Zn<sub>2</sub>Ge<sub>2</sub>P<sub>3</sub>Sb [#5]
functional: PBEsol
transverse speed of sound in a polycrystal: 3.037 km/s
elastic Debye temperature: 360.9 K

Y<sub>4</sub>RuCo [#97]
functional: optB88-vdW
formation energy: -0.26 eV per atom

CaPbCl<sub>4</sub> [#123]
functional: optB88-vdW
hole mass (harmonic mean over directions): 1.225 m_e
shear modulus (Hill average): 11.08 GPa
Young's modulus (Hill average): 30.47 GPa
elastic constant C11: 55.14 GPa
elastic constant C12: 42.81 GPa

BeZn2CdSe4 [P-42m]
functional: HSEsol
calculated band gap: 2.33 eV

MgTi [#187]
functional: TM
remark: doubtful: it includes the strain energy of another functional's geometry
formation energy: 0.06 eV per atom

Cs2SCl4IBr [I4mm]
functional: r2SCAN+D3(BJ)-ATM+SOC
calculated band gap: 1.36 eV

Be<sub>2</sub>Al<sub>2</sub>Si<sub>2</sub>P<sub>5</sub>N [#1]
functional: HSE06
mean electron effective mass: 0.46 electron masses

SrYScTe<sub>4</sub> [#10]
functional: GAM
hole mass (harmonic mean over directions): 0.373 m_e
shear modulus (Hill average): 17.40 GPa
Young's modulus (Hill average): 43.36 GPa
highest zone-centre vibration of the computed cell: 196.5 cm⁻¹
energy of mixing from SrY2Te4 and SrSc2Te4 in the P2/m structure: -0.584 meV/atom
Poisson's ratio (Hill average): 0.246